{"formula": "amorphous TiO2 with 4.1 OH/nm²", "case": "reaction Ru(tmm)(CO)3 → Ru(tmm)(CO)2* + CO (Ru(tmm)(CO)3 = tricarbonyl(trimethylenemethane)ruthenium) at a full inhibitor layer of acetic acid (bound by AcOH + OH* → C2H3O2* + H2O; 4.1 per nm²), 1.46 nm² cell, gas at 10 Pa", "xc": "transition-state theory on optB88-vdW//r2SCAN+rVV10", "remark": "not checked against measurements; one patch of a glass that a learned potential made; with estimated vibrations", "log10(k_des/s⁻¹) of the gaseous product at 250 °C": 12.5}